Formula, Space group, Functional, Result
Mg₂Pt₃Zn, P3̄m1, r²SCAN, minimum magnesium–platinum bond distance d_min 2.65 Å; minimum platinum–zinc bond distance d_min 2.68 Å
Rb2Tl2GeO4, P21/m, r2SCAN+rVV10, minimum germanium–oxygen bond distance d_min 1.74 Å; minimum thallium–oxygen bond distance d_min 2.34 Å; minimum rubidium–oxygen bond distance d_min 2.67 Å